According to DFT (PBEsol), FePd2Al3 (space group #123) has a softest optical mode frequency at q = 0 (negative if unstable) of 90.52 1/cm. At the sX-LDA level, γ-Ca2SiO4 (space group Pnma) shows a computed band-gap energy of 5.5 eV. According to DFT (PBEsol), Co3Zn4 (space group #166) (remark: doubtful: the cells may differ in a second way, such as a distortion that only some of them made, so their differences needn't come from the stated change) has a C33 of 261.7 GPa and a C44 of 30.54 GPa. According to r2SCAN+rVV10, LaYbH2O4 (space group Pm) (-0.8% biaxial strain in the (100) plane) has a volume per atom of 12 Å³/atom. At the DFT (PBEsol) level, Ag2AuIn4 (space group #12) shows an average distance from the Ag site to its 8 nearest neighbors of 2.845 angstrom. At the DFT (r2SCAN) level, SrAcFeO4 (space group #107) (two-up, one-down spin sequence) shows a magnetic moment of 0.2 μB per atom. According to r2SCAN-L, dysprosium oxide fluoride (space group #166) has a magnetic moment of 1.7 μB per atom. At the DFT (PBEsol) level, PdPtAuZn (space group #139) shows a C33 of 215.7 GPa, a C44 of 88.14 GPa, a Hill-averaged Poisson ratio of 0.387, an aggregate compressional wave velocity VP of 4.054 km s⁻¹, a transverse acoustic velocity vT in polycrystalline form of 1.741 km s⁻¹ and an elastic Debye temperature θD of 238.4 K. According to hybrid DFT (HSE06), Cr3Pt5 (space group #123) (lattice fixed to that of V3Pt5) has a mean density of states in a window of roughly ±0.2 eV centred on EF of 0.516 states/eV per atom, a near-EF spin polarization of 35.98 % and a largest single-site spin moment (m_max) of 3.453 Bohr magnetons. At the DFT (LDA) level, Ba3HfZr2Sb6 (space group #12) shows a mean density of states in a window of roughly ±0.4 eV centred on EF of 0.317 states/eV per atom. At the MGGAC level, YSeCl (space group #59) shows a computed band-gap energy of 3.1 eV. At the SCAN level, lead diselenide (space group #225) shows a computed band-gap energy of 0.0 eV.